Calculated properties

RPBE predicts that F solute at the Σ17 (530)[001] symmetrical tilt GB in bcc W (Γ = 1/0.88 atoms/nm²) (remark: the same calculation in r2SCAN missed its lab check) has a segregation energy at the preferred site with respect to the substitutional position in bulk W (negative = exothermic) of -2.79 eV.